Calculated properties

According to r2SCAN, the V_Si–O complex in Ti₅Si₃ (P6₃/mcm) (O neighboring 3 Ti, incl. Si vacancy formation, μ_O from O₂(g), μ_Si from pure Si) (remark: not checked against measurements; a site further from the vacancy may bind it more) has an E_sol (no ZPE) of -0.87 eV and a solution energy E_sol including zero-point energy of -0.86 eV.

According to harmonic transition-state theory on optB88-vdW//rev-vdW-DF2, decomposition of adsorbed MoO(OH)Cl₂ to adsorbed MoOCl₂ and adsorbed OH on the Mo(321) surface (remark: the same calculation in rev-vdW-DF2 missed its lab check on barriers; further bonds break past the saddle) has a log10 k_fwd (s⁻¹) at 200 °C of 8.4, a log10 k_fwd (s⁻¹) at 300 °C of 9.2, a log10 k_fwd (s⁻¹) at 400 °C of 9.8 and a 300 °C reverse rate constant per site at unit coverages, log10(k/s⁻¹) of 5.2.

At the transition-state theory on ωB97M-V//r²SCAN+rVV10 level, the reaction [C2H3O2]* + RuCp2 → C5H5* + [C2H3O2]Ru(C5H5) (RuCp2 = bis(cyclopentadienyl)ruthenium) at a full inhibitor layer of acetic acid (bound by AcOH + OH* → C2H3O2* + H2O; 3.4 per nm²), less one molecule per cell, on amorphous SiO₂ with 4.1 OH/nm² (supercell area 1.45 nm², p_gas = 10 Pa) (remark: not checked against measurements; from a constrained structure, not a true saddle; one patch of a glass that a learned potential made; the slab has a lower form; with estimated vibrations) shows a log10(r_net / s⁻¹) per site at 150 °C, competing reactions neglected of -31.9, a log10(r_net / s⁻¹) per site at 250 °C, competing reactions neglected of -25.9 and a log10(r_net / s⁻¹) per site at 350 °C, competing reactions neglected of -21.9.

According to HSE06 on r²SCAN+rVV10 geometries, NaCl-type SrO (stress-free, space group Fm-3m) (remark: not checked against measurements) has a theoretical E_gap of 4.81 eV.

At the transition-state theory on HSE06-D3(BJ)//r²SCAN+rVV10 (no better than guessing on published processes) level, the initial uptake of HfCl4 after the inhibitor aniline (100 Pa; a full layer wherever it stays) on Cu with native oxide, represented by Cu₂O(100) bearing 5.6 bridging OH/nm², compared to a-SiO₂ bearing 4.1 OH/nm² (partial pressure of the precursor: 10 Pa) (remark: r2SCAN+rVV10 missed its lab check on sticking probabilities; first steps on ideal surfaces, not a film's selectivity; one patch of a glass that a learned potential made; the limits are for a further step that takes 1 s or no time; the slab has a lower form; this approach missed its lab check on selectivity) shows a lower limit of log10(uptake rate on oxidized Cu / uptake rate on SiO₂) at 150 °C of -19.7, a lower limit of log10(uptake rate on oxidized Cu / uptake rate on SiO₂) at 250 °C of -16.7, a lower limit of log10(uptake rate on oxidized Cu / uptake rate on SiO₂) at 350 °C of -14.6, an upper bound of the log10 uptake-rate ratio of oxidised Cu to SiO₂ at 150 °C of -16.9, an upper bound of the log10 uptake-rate ratio of oxidised Cu to SiO₂ at 250 °C of -14.4 and an upper bound of the log10 uptake-rate ratio of oxidised Cu to SiO₂ at 350 °C of -12.7.

According to r²SCAN-D4/SMD//B3LYP-D4, the aqueous reaction HF + Si(OH)3(OP(O)(OH)2) → H3PO4 + SiF(OH)3 (undissociated molecules at 1 mol/L in pure water, no explicit solvent) (remark: checked against only a few measurements; the continuum hydrates HF too weakly) has a ΔG at 25 °C of -44.6 kJ mol⁻¹.

At the PBEsol on r²SCAN+rVV10 geometries level, an unsupported 8-cation-layer (011) slab cleaved from ferroelectric o-Hf₀.₅Zr₀.₅O₂ (Pca21) (polar axis c, Hf and Zr in alternate planes, with 1 × (O replaced by N on the positive face and H⁺ added on the negative face) per 37 Å² cell) (remark: not checked against measurements; rough, as the bare film leaves this phase) shows an energy change relative to the clean slab per surface charge pair added, with NH₃ uptake and H₂O release (negative if favourable) of 2.132 eV.

According to r2SCAN, a freestanding 0.71 nm thick membrane with (111) surface orientation, made of ScAl₃ (Pm3̄m) (3 layers of atoms, upper face decorated with ordered hydrogen adatoms (3.5 nm⁻²), J ∥ [101̄], T = 300 K, decomposed by projected weight in spheres around the atoms) has a ballistic conductance projected onto the H adsorbate, normalized to the total of 0.6 %, a fraction of the ballistic conductance carried by layer 1 from the top (Al/Sc) of 31.2 %, a fraction of the ballistic conductance carried by layer 2 from the top (Al/Sc) of 38.7 % and a fraction of the ballistic conductance carried by layer 3 from the top (Al/Sc) of 29.5 %.